Simulation summary

| crystal | symmetry | method | remark | result |
|---|---|---|---|---|
| ordered CuAlTe0.5Se1.5 | C2, monoclinic | DFT-r2SCAN | signs depend on the cell's orientation | Pockels coefficient (r12) -0.36 pm/V; Pockels coefficient (r61) -0.07 pm/V |
| ordered Ba3As0.5P1.5 | R3, rhombohedral | r2SCAN and r2SCAN+rVV10 | signs depend on the cell's orientation | Pockels coefficient (r13) 0.94 pm/V; Pockels coefficient (r33) 0.62 pm/V; Pockels coefficient (r51) 0.36 pm/V; Pockels coefficient (r22) 0.19 pm/V; Pockels coefficient (r41) -0.06 pm/V; Pockels coefficient (r11) -0.01 pm/V |
| LuCuS2 | P3m1, trigonal | DFT-r2SCAN | signs depend on the cell's orientation | Pockels coefficient (r33) 3.21 pm/V; Pockels coefficient (r22) -1.36 pm/V; Pockels coefficient (r51) 0.31 pm/V; Pockels coefficient (r13) -0.13 pm/V |
| Ag3P11 | Cm, monoclinic | DFT-r2SCAN | signs depend on the cell's orientation | Pockels coefficient (r42) 1.44 pm/V; Pockels coefficient (r23) 1.17 pm/V; Pockels coefficient (r33) -1.06 pm/V; Pockels coefficient (r62) -0.40 pm/V; Pockels coefficient (r21) -0.39 pm/V; Pockels coefficient (r11) -0.34 pm/V |